DFT results

| Crystal | Case | Functional | Remark | Mean energy change of the reaction on going from zero to this coverage [eV] | Interval-averaged reaction energy (coverage from 0.6/nm² to the current coverage) [eV] |
|---|---|---|---|---|---|
| F-capped α-cristobalite SiO<sub>2</sub> (101) facet (4.9 F per nm²) further modified by swapping out single O atoms for 2 F each at a density of 1.2 swaps per nm² | reaction O(surface) + 2 HF(g) → 2 F(surface) + H2O(g), 1.63 nm² slab cell | r2SCAN+rVV10 | not checked against measurements | -0.87 | -0.90 |